Simulation summary

compound  space group  theory  bulk modulus [GPa]
MnCo4Ga3  R-3m  SevenNet-0 (machine-learned potential)  185